Computed values

compound  space group  case  method  remark  result
VCo3Se4  P-43m  As substituting for Se, 12.5% As  r2SCAN  -  lattice parameter a 5.291 Å; mean dopant-site bond length (CN = 4) 2.330 Å; volume change per atom -0.423 %
TaHf2Se4Te2  P3m1  S dopant on a Te site (next to 3 Hf), site fraction 1/8  r2SCAN+D3(BJ)  -  lattice parameter a 3.717 Å; c-axis lattice parameter 19.26 Å; mean dopant-site bond length (CN = 3) 2.524 Å; volume change per atom -0.902 %
calcium magnesium nitride  P-3m1  P dopant on a N site, site fraction 1/18  r2SCAN  -  lattice parameter a 3.571 Å; c-axis lattice parameter 6.130 Å; mean dopant-site bond length (CN = 4) 2.426 Å; volume change per atom 3.517 %
Pb2IrNaO6  R3  vanadium dopant on a Pb site (site 1 of 2), site fraction 1/6  r2SCAN  -  lattice parameter a 5.493 Å; c-axis lattice parameter 15.34 Å; mean dopant-site bond length (CN = 6) 1.960 Å; volume change per atom -1.657 %
InBa3Se4Cl  I4/mcm  Sn dopant on an In site, site fraction 1/4  r2SCAN  -  lattice parameter a 8.609 Å; c-axis lattice parameter 15.31 Å; mean dopant-site bond length (CN = 4) 2.635 Å; volume change per atom 0.747 %
Gd3SbO7  Cmcm  H substituting for O (site 1 of 4), 1 in 28  PBEsol  -  lattice parameter a 7.425 Å; lattice parameter b 10.63 Å; c-axis lattice parameter 7.570 Å; mean dopant-site bond length (CN = 4) 2.410 Å; volume change per atom 0.408 %
BaThP2O8  C2/c  Ge substituting for P, 1 in 8  HSE06  -  lattice parameter a 12.84 Å; lattice parameter b 5.504 Å; c-axis lattice parameter 9.616 Å; mean dopant-site bond length (CN = 4) 1.751 Å; volume change per atom 1.387 %
Al4Ga3CuBa2  C222  -  r2SCAN  -  lattice parameter a 6.340 Å; lattice parameter b 6.350 Å; c-axis lattice parameter 10.99 Å
SnAg2Pd3  Cmmm  -  r2SCAN  -  lattice parameter a 4.290 Å; lattice parameter b 12.47 Å; c-axis lattice parameter 3.707 Å; density ρ 10.95 g/cc; mean nearest-neighbor separation 2.759 Å; smallest interatomic separation 2.711 Å
InTiZr2  P4/mmm  Nb dopant on a Zr site, site fraction 1/16  r2SCAN  -  lattice parameter a 4.365 Å; c-axis lattice parameter 4.346 Å; mean dopant-site bond length (CN = 12) 3.045 Å; volume change per atom -0.828 %
Cd6SSe2Te3  Pmm2  Sb dopant on a Se site, site fraction 1/4  r2SCAN  -  lattice parameter a 4.493 Å; lattice parameter b 13.55 Å; c-axis lattice parameter 6.255 Å; mean dopant-site bond length (CN = 4) 2.790 Å; volume change per atom 1.448 %
beta1-trinickel silicide  -  Pd dopant on a Si site, site fraction 1/8  r2SCAN  -  lattice parameter a 3.485 Å; mean dopant-site bond length (CN = 12) 2.531 Å; volume change per atom 1.744 %
Co3Fe2  P3m1  Al dopant on a Fe site (site 1 of 4), doped with 6.25% aluminum  PBEsol  doubtful  lattice parameter a 2.452 Å; c-axis lattice parameter 19.88 Å; mean dopant-site bond length (CN = 12) 2.483 Å; volume change per atom 1.063 %
GaYN2  P3m1  -  HSE06  -  lattice parameter a 3.528 Å; c-axis lattice parameter 5.470 Å; density ρ 5.256 g/cc; mean nearest-neighbor separation 2.022 Å; smallest interatomic separation 1.913 Å
luzonite (Cu3AsS4)  -  Na dopant on an As site, site fraction 1/4  r2SCAN  -  lattice parameter a 5.257 Å; c-axis lattice parameter 10.69 Å; mean dopant-site bond length (CN = 4) 2.570 Å; volume change per atom 1.979 %
Pt4Zr3Sb4  I-42m  -  r2SCAN  -  lattice parameter a 6.382 Å; c-axis lattice parameter 12.54 Å